DFT results

Crystal; Symmetry; Case; Functional; Result; measured
Ba3BiN; P63/mmc; -; r2SCAN+rVV10; magnetization M 0.0 μ_B/atom; -
Y9C; R-3m; NM calculation; r²SCAN; computed VBM–CBM gap 0.0 eV; -
Al3RhO6; P2_1/c; (100) surface plane; r2SCAN+rVV10; γ_surf 1.2 J m⁻²; -
LiFe2O2(BO3); Pbam; -; r2SCAN+U; "crystallographic density Dx 4.12 g/cm³; energy above the convex hull of competing phases 31 meV per atom"; -
Co2Rh; P6_3/mmc; -; r²SCAN; ΔEf 0.0 eV per atom; -
Ac5Ge8; Ama2; -; HSE; "crystallographic density Dx 7.90 g/cm³; energy above the convex hull of competing phases 23 meV per atom"; -
CdBr2; Pa-3; -; r2SCAN+rVV10; "crystallographic density Dx 5.65 g/cm³; energy above the convex hull of competing phases 88 meV per atom; cohesive energy (E_coh) 2.39 eV per atom"; "CdBr2 (R-3m): cohesive energy = 2.25 eV per atom (heats of formation); CdBr2 (hexagonal): density = 5.19 g/cm³ (298 K)"
Cu9Ge; P2/c; NM calculation; r²SCAN; computed VBM–CBM gap 0.0 eV; -
CuZnGaSe2S; C222; -; HSE; computed VBM–CBM gap 1.6 eV; -
MgW2MoN6; P1; -; r²SCAN; magnetization M 0.0 μ_B/atom; -
ZrSiTe4; Cmc2_1; -; diffusion Monte Carlo on cohesion (with LDA's fixed nodes); DMC atomization energy per atom 3.97 eV per atom; -
P12O25; Pmn2_1; -; r2SCAN+rVV10; "crystallographic density Dx 2.92 g/cm³; energy above the convex hull of competing phases 10 meV per atom; cohesive energy (E_coh) 5.11 eV per atom"; -